At the RPBE on rescaled r2SCAN geometries level, the hydrogen interstitial in hexagonal ZrB2 [P6/mmm] (H absorbed from H2 gas into its preferred site, coordinated to 1 B) (remark: not checked against measurements) shows a solution energy E_sol excluding zero-point energy of 1.52 eV and a solution energy including r2SCAN zero-point energy of 1.66 eV. At the unimolecular rate theory on ωB97M(2)//PBE0-D3(BJ) level, gaseous TaCl4 (10 Pa in 100 Pa of N2) (remark: the same calculation in ωB97M-V missed its lab check on main-group rates; a ground state's spin is unsure) shows a lg(k_upper / s⁻¹) at 100 °C, one-step unimolecular decomposition, sum over channels of -42.3, a lg(k_upper / s⁻¹) at 200 °C, one-step unimolecular decomposition, sum over channels of -30.0, a lg(k_upper / s⁻¹) at 300 °C, one-step unimolecular decomposition, sum over channels of -22.0 and a lg(k_upper / s⁻¹) at 400 °C, one-step unimolecular decomposition, sum over channels of -16.4. According to r2SCAN+rVV10, sodium- and gallium-codoped wurtzite ZnO, with 16.7% and 16.7% of cation sites occupied, respectively (cell and ions relaxed to zero stress, single Zn32Na8Ga8O48 SQS cell) has an effective coordination number (ECN) of O of 3.6 and a mean bond distance of O to its bonded neighbours of 1.952 Å. According to DFT-r2SCAN, the recoil ejection of O from the surface of rearranged form of amorphous SiO2 with F (O knocked outward at 0° to the surface normal, starting 0.80 Å below the highest atom, 2 O-Si bonds to the substrate, 1.45 nm² supercell at 0 K) (remark: a learned potential made the glass) has a mean length of its O-Si bonds to the surface (before the kick) of 1.61 Å, an initial Bader charge of the O recoil atom of -1.61 e and an avg. Bader charge (bonded Si neighbors, pre-kick) of 3.25 e. At the one-shot HSE06 on r2SCAN+rVV10 orbitals and geometries level, a Pca2_1 ZrO2 (111) slab in vacuum (2 cation layers) (polar c axis, bare surfaces) (remark: this method missed its lab check; the k-mesh can miss a band edge) shows an E_vac − E_VBM(bulk) at the positive polar surface of 7.83 eV and a bulk-based ionization potential (IP) of the negative polar face of 8.18 eV. According to a collision-limit estimate on ωB97M(2)//PBE0-D3(BJ), the gas-phase reaction BMe2Br → BMeBr + Me (remark: not checked against measurements) has an upper limit of log10 k∞ (k∞ in s⁻¹) at 200 °C of -30.3, an upper limit of log10 k∞ (k∞ in s⁻¹) at 300 °C of -21.7 and an upper limit of log10 k∞ (k∞ in s⁻¹) at 400 °C of -15.7. According to DFT-PBEsol, AlN:La (8.33 cat%), layered hexagonal structure with the layers fixed flat (+2% biaxial strain relative to the wurtzite phase's (0001) plane, one Al44La4N48 SQS cell) (remark: not checked against measurements) has an energy difference from the wurtzite film, E − E_film(wurtzite) of 283.2 meV per formula unit. At the a collision-limit estimate on ωB97M(2)//PBE0-D3(BJ) with Lindemann falloff level, the gas-phase reaction AlCl → Al + Cl (remark: not checked against measurements) shows a log k upper limit (base 10, k in s⁻¹) at 300 °C and 100 Pa N2 of -39.1. According to r2SCAN+rVV10, the reaction O-H* + O-Hf(NMe2)3* → (O)2Hf(NMe2)2* + HNMe2 (later ligand exchange; following O-H* + Hf(NMe2)4 → O-Hf(NMe2)3* + HNMe2; the grafted Hf is bonded to one O and one OH of the surface) on amorphous InGaZnO4 with 6.9 OH/nm² (A = 1.16 nm² per surface cell) (remark: this method missed its lab check on barriers; a lower path may exist; may be largely strain; one patch of a glass that a learned potential made) has an activation barrier from an intermediate of 0.21 eV. At the r2SCAN+rVV10 level, wurtzite AlN with hafnium substituted on 12.5% of cation sites and a compensating cation-vacancy concentration of 4.17% of cation sites (cell and ions relaxed to zero stress, single Al40Hf6N48 SQS cell) shows a longitudinal acoustic velocity along c (open circuit) of 8.35 km/s. At the rev-vdW-DF2 level, an adlayer of AlCl on Al/Sc-terminated Al3Sc(111) (1.16 nm² cell) shows a WF at 0.9 per nm² of 4.93 eV, an average QTAIM (Bader) charge per adsorbate at 0.9 nm⁻² of -0.18 e, a WF at 5.2 per nm² of 4.99 eV, an average QTAIM (Bader) charge per adsorbate at 5.2 nm⁻² of -0.20 e, a WF at 6.9 per nm² of 4.79 eV and an average QTAIM (Bader) charge per adsorbate at 6.9 nm⁻² of -0.19 e. At the DD-r2SCAN + one-dimensional multiphonon theory with HSE06 coupling level, lead at the silicon position in β-Si3N4 [P6_3/m] (net magnetization 1 μB (q = -1), 0 μB (q = -2)) (remark: one charge is never the lowest (negative U); it has rearranged away from the named sites; one vibration describes it poorly; from an extrapolated curve; other routes probably dominate; such values missed their lab check badly, and real capture can be far faster) shows a direct multiphonon hole capture cross-section at room temperature, charge state -2 of 1.6e-23 cm².